Simulation summary

## Sc5SeP4 in R-3m
MACE-MPA-0 (machine-learned potential) results
formation enthalpy: -1.57 eV per atom

## Cd3Zn5S6Te2 in P3m1
DFT (r2SCAN) results
formation enthalpy: -0.78 eV per atom

## nickel ditelluride in R-3m
rVV10 results
formation enthalpy: -0.13 eV per atom
expt.: NiTe2 (P-3m1): formation enthalpy = -21 kcal/mol (298 K)

## Pb2SnCdTe4 in R3m, ordered R3m structure with 10% unlike-atom pairs
DFT (LDA) results
remark: doubtful: it includes the strain energy of another functional's geometry
formation enthalpy: -0.30 eV per atom

## LaPdPtGe2 in I-4m2
r²SCAN+SOC results
formation enthalpy: -0.91 eV per atom

## W6SnPb in Pm-3
DFT (r2SCAN) results
formation enthalpy: 0.61 eV per atom

## Rb4NaLiB2P4 in Cm
r²SCAN+rVV10 results
formation enthalpy: -0.54 eV per atom

## La2Co2Sn in R-3m
rev-vdW-DF2 results
remark: doubtful: it includes the strain energy of another functional's geometry
formation enthalpy: -0.16 eV per atom

## ZrSeTe in P1
rev-vdW-DF2 results
formation enthalpy: -1.12 eV per atom

## MgMnRu4Ga2 in Immm
PET-OMat-S (machine-learned potential) results
formation enthalpy: -0.15 eV per atom

## AgIn5 in Cmmm
vdW-DF-cx results
remark: doubtful: it includes the strain energy of another functional's geometry
formation enthalpy: 0.04 eV per atom

## LaTiP2 in R-3m
SCAN+rVV10 results
remark: doubtful: it includes the strain energy of another functional's geometry
formation enthalpy: -1.41 eV per atom

## AlBiSe in Cmc21
hybrid DFT (HSE06) results
remark: doubtful: it includes the strain energy of another functional's geometry
formation enthalpy: -0.49 eV per atom

## La2Pt3In3 in Amm2
DFT (LDA) results
formation enthalpy: -0.71 eV per atom

## Zr2HgSn in P4/mmm
DFT (r2SCAN) results
formation enthalpy: -0.34 eV per atom

## LaLu2NbO7 in Cmcm
DFT (PBEsol) results
formation enthalpy: -3.42 eV per atom

## Si13C in Imm2
DFT (PBEsol) results
formation enthalpy: 0.09 eV per atom

## IrCo5Ni4 in P3m1
SevenNet-0 (machine-learned potential) results
formation enthalpy: 0.07 eV per atom

## Fe6InGe in P4/mmm
MACE-MPA-0 (machine-learned potential) results
formation enthalpy: 0.06 eV per atom

## Ru2CoPt4Ag in P4/mmm
DFT (r2SCAN) results
formation enthalpy: 0.10 eV per atom

## Ti3Mo2Cu in P-3m1
BLYP results
remark: doubtful: it includes the strain energy of another functional's geometry
formation enthalpy: -0.10 eV per atom

## PbGeSi in P-3m1
MS2 results
remark: doubtful: it includes the strain energy of another functional's geometry
formation enthalpy: 0.24 eV per atom

## Zr2VCr2N5 in R3m
DFT (r2SCAN) results
remark: doubtful: it includes the strain energy of another functional's geometry
formation enthalpy: -1.27 eV per atom

## LaMn2SiN in Cmcm
MACE-MPA-0 (machine-learned potential) results
formation enthalpy: -0.79 eV per atom